germanium diphosphide (GeP2) in I-42m, tetragonal was studied in r2SCAN+rVV10, where its mh* along the heaviest direction equals 0.57 m_0, its splitting between the top two valence bands at the VBM equals 0.63 eV, its smallest vertical gap to the next band up among states near the conduction band edge equals 0.61 eV, its smallest separation ΔE_min to the next band for near-edge hole states equals 0.37 eV and its limited electron density-of-states effective mass equals 1.02 m_0.

Within r²SCAN, NaTaO2 in P63/mmc is found to have a mh* along the heaviest direction of 0.99 m_0, a splitting between the top two valence bands at the VBM of 0.67 eV, a smallest vertical gap to the next band up among states near the conduction band edge of 0.20 eV, a smallest separation ΔE_min to the next band for near-edge hole states of 0.42 eV and an average effective mass of the heavier carrier of 1.34 m_0.

CaMg4Sb2Te2 in R-3m, rhombohedral was studied in r²SCAN, where its mh* along the heaviest direction equals 2.56 m_0, its splitting between the top two valence bands at the VBM equals 0.00 eV, its smallest vertical gap to the next band up among states near the conduction band edge equals 0.11 eV, its smallest separation ΔE_min to the next band for near-edge hole states equals 0.00 eV and its r2SCAN conduction-band Nv*K* equals 7.7.

Within r²SCAN, Ge2K2O7Pb2 in P-3, trigonal is found to have a mh* along the heaviest direction of 6.725 m_0 and a splitting between the top two valence bands at the VBM of 0.49 eV.

Within r2SCAN+rVV10, LiMnSb in P4/nmm, tetragonal is found to have a mh* along the heaviest direction of 3.24 m_0, a splitting between the top two valence bands at the VBM of 0.00 eV, a smallest vertical gap to the next band up among states near the conduction band edge of 0.00 eV and a smallest separation ΔE_min to the next band for near-edge hole states of 0.00 eV.

BeMgTe2 in I-42d, tetragonal was studied in r2SCAN+rVV10, where its mh* along the heaviest direction equals 0.67 m_0, its splitting between the top two valence bands at the VBM equals 0.06 eV, its smallest vertical gap to the next band up among states near the conduction band edge equals 0.78 eV and its smallest separation ΔE_min to the next band for near-edge hole states equals 0.00 eV.

zinc titanium nitride (ZnTiN2) in I-42d, tetragonal was studied in r²SCAN, where its mh* along the heaviest direction equals 1.39 m_0, its splitting between the top two valence bands at the VBM equals 0.69 eV, its smallest vertical gap to the next band up among states near the conduction band edge equals 1.29 eV, its smallest separation ΔE_min to the next band for near-edge hole states equals 0.44 eV, its average effective mass of the heavier carrier equals 1.10 m_0 and its electron–hole mass asymmetry (larger mean mass divided by smaller) equals 1.47.

BrKPb2Se2 in I4/mmm, tetragonal was studied in r²SCAN, where its mh* along the heaviest direction equals 2.52 m_0, its splitting between the top two valence bands at the VBM equals 0.57 eV, its smallest vertical gap to the next band up among states near the conduction band edge equals 0.13 eV, its smallest separation ΔE_min to the next band for near-edge hole states equals 0.21 eV and its larger of the average electron and hole effective masses in r2SCAN equals 0.24 m_0.

Within r²SCAN, Br2I4Zr3 in Cm, monoclinic is found to have a mh* along the heaviest direction of 21 m_0, a DOS effective mass md* for holes of 1.96 m_0, a splitting between the top two valence bands at the VBM of 0.03 eV and a smallest separation ΔE_min to the next band for near-edge hole states of 0.00 eV.

CdSb2O6 in P-31m was studied in GGA-PBE, where its mh* along the heaviest direction equals 15.62 m_0, its DOS effective mass md* for holes equals 11.79 m_0, its splitting between the top two valence bands at the VBM equals 0.41 eV and its smallest separation ΔE_min to the next band for near-edge hole states equals 0.10 eV.

AlGaOs in P4/nmm, tetragonal was studied in r2SCAN+rVV10, where its mh* along the heaviest direction equals 0.30 m_0, its splitting between the top two valence bands at the VBM equals 1.45 eV, its smallest vertical gap to the next band up among states near the conduction band edge equals 1.27 eV, its smallest separation ΔE_min to the next band for near-edge hole states equals 1.29 eV, its average effective mass of the heavier carrier equals 0.55 m_0 and its electron–hole directional contrast equals 1.6.

SnMoO4 in I41/a was studied in r²SCAN, where its mh* along the heaviest direction equals 2.56 m_0, its splitting between the top two valence bands at the VBM equals 0.76 eV, its smallest vertical gap to the next band up among states near the conduction band edge equals 0.43 eV and its smallest separation ΔE_min to the next band for near-edge hole states equals 0.34 eV.